Simulation summary

| compound | space group | functional | ε2 at 3 eV excluding the intraband (Drude) term | ε2 at 5 eV excluding the intraband (Drude) term |
|---|---|---|---|---|
| V3Fe | Fm-3m | DFT-r2SCAN | 21 | 9.5 |